Computed values

gaseous AlMe3(NMe3), name: trimethyl(trimethylamine)aluminium by PBE0-D3(BJ)//ωB97X-D3(BJ) (remark: not checked against measurements) -> IE_v 8.54 eV, adiabatic ionization energy 7.67 eV
O vacancy with added NH near the interface of amorphous HfO2 on amorphous InGa3Zn2O8, z = 0.7 Å into amorphous InGa3Zn2O8, with z = 0 at interface 1 by hybrid DFT (HSE06) (remark: one site in one model; the passivant doesn't stay bonded at the defect; this method missed its lab check) -> isotropic part of the 14N hyperfine tensor at the atom with the largest spin, charge state +1 26.5 MHz